Computed values

Crystal  Case  Method  Remark  Ionization potential (IP) [eV]
SnPtSe$_{4}$ (tin platinum selenide)  two-dimensional (2D) nanosheet  DFT-r2SCAN  -  5.8
GeS2  sheet, +3% uniaxial strain in its plane, at right angles to a shortest lattice vector, other dimensions held  HSE06@PBE  -  6.3
ScBiSe$_{2}$Te  two-dimensional (2D) nanosheet  DFT-HSE06  doubtful  6.7
SnSSe  two-dimensional (2D) nanosheet  WC  doubtful  5.6
CoBr$_{2}$ (cobalt bromide)  two-dimensional (2D) nanosheet, using the CoCl$_{2}$ cell parameters  DFT-HSE06  doubtful: this k-mesh is coarse for a metal  6.8
W$_{2}$MoS$_{4}$Se$_{2}$  two-dimensional (2D) nanosheet  DFT-PBEsol  doubtful  5.9
HfZrTiS6  sheet  DFT-PBE  -  6.2
ordered As$_{2}$S$_{1.5}$Se$_{1.5}$  two-dimensional (2D) nanosheet  SCAN  -  5.8